Calculated properties

At the r²SCAN level, tetragonal TiMo2SiN2 (P4mm) shows an energy of formation of -0.29 eV/atom.
At the rMS-RPBEl level, orthorhombic MgCdHgS3 (C222_1) shows an energy of formation of -0.67 eV/atom.
At the MACE-MPA-0 (machine-learned potential) level, trigonal BaSrAg2P2 (P-3m1) shows an energy of formation of -0.76 eV/atom.
According to HSE, orthorhombic Hg2Cd3S3Se2 (Imm2) has an energy of formation of -0.54 eV/atom.
According to BEEF-vdW, trigonal Zr3S2Te4 (P3m1) (remark: doubtful: it includes the strain energy of another functional's geometry) has an energy of formation of -1.11 eV/atom.
According to GGA-PBEsol, cubic TaRuPt4 (F-43m) has an energy of formation of 0.01 eV/atom.
According to MACE-MPA-0 (machine-learned potential), monoclinic Rh6PtCu (C2/m) has an energy of formation of 0.01 eV/atom.
According to HSE, chalcopyrite copper gallium sulfide (I-42d) has an energy of formation of -0.72 eV/atom.
According to LDA, rhombohedral Sr2RhAl (R3m) has an energy of formation of -0.43 eV/atom.
At the PET-OMat-S (machine-learned potential) level, Cu7Ge (Fm-3m) shows an energy of formation of 0.00 eV/atom.
According to LDA, tetragonal ordered In0.6Ga0.4N (I-4m2) (remark: doubtful: it includes the strain energy of another functional's geometry) has an energy of formation of -0.38 eV/atom.
According to HSE, CoNi2Pd3 (R32) has an energy of formation of -0.16 eV/atom.
According to r²SCAN, monoclinic KNaZnO2 (C2/m) has an energy of formation of -1.50 eV/atom.
At the r²SCAN level, orthorhombic Ti2SnSiO8 (Imm2) shows an energy of formation of -2.80 eV/atom.
At the LDA level, orthorhombic In5AlAs4Sb2 (Pmm2) (remark: doubtful: it includes the strain energy of another functional's geometry) shows an energy of formation of -0.17 eV/atom.
At the r²SCAN level, monoclinic Co7Ga3 (C2/m) (remark: doubtful: it includes the strain energy of another functional's geometry) shows an energy of formation of -0.12 eV/atom.
According to r²SCAN-L, monoclinic Cu4AuIn (C2/m) (remark: doubtful: it includes the strain energy of another functional's geometry) has an energy of formation of 0.00 eV/atom.
At the SevenNet-0+D3(BJ) (machine-learned potential) level, monoclinic Cs2BaZn2Te4 (C2/m) shows an energy of formation of -1.00 eV/atom.
According to r²SCAN, rhombohedral Ta5C4N (R-3m) has an energy of formation of -0.80 eV/atom.
According to GGA-PBEsol, cubic RuPdAs (F-43m) has an energy of formation of -0.20 eV/atom.
At the PET-OMat-S (machine-learned potential) level, Ti5Ag3Ga2 (P3m1) shows an energy of formation of -0.04 eV/atom.
According to BEEF-vdW, monoclinic Co3Ni3Ge2Si4 (Pm) (remark: doubtful: it includes the strain energy of another functional's geometry) has an energy of formation of -0.30 eV/atom.
According to GGA-PBEsol, orthorhombic TiNbRu3Al3 (Pmm2) has an energy of formation of -0.38 eV/atom.
According to BEEF-vdW, hexagonal ordered Li3As0.5Sb0.5 (P-6m2) has an energy of formation of -0.65 eV/atom.
According to PET-OMAD-S (machine-learned potential), Zr4TaC3N2 (R-3m) has an energy of formation of -1.37 eV/atom.
According to rVV10, LaY4 (Cmmm) (remark: doubtful: it includes the strain energy of another functional's geometry) has an energy of formation of 0.04 eV/atom.
According to BEEF-vdW, monoclinic ReSSe (Cm) (remark: doubtful: it includes the strain energy of another functional's geometry) has an energy of formation of -0.24 eV/atom.
According to r²SCAN, CoNiSi (P63/mmc) has an energy of formation of -0.36 eV/atom.
At the GGA-PBEsol level, rhombohedral Zn2Cd3Se3Te2 (R3m) shows an energy of formation of -0.48 eV/atom.
According to RPA@r²SCAN, trigonal SrZrSeO6 (P312) has an energy of formation of -2.27 eV/atom.
According to GGA-PBEsol, Cd2Hg4S3Se3 (Cm) has an energy of formation of -0.31 eV/atom.
According to r²SCAN, trigonal Cr4ZrSe8 (P-3m1) (remark: doubtful: it includes the strain energy of another functional's geometry) has an energy of formation of -0.89 eV/atom.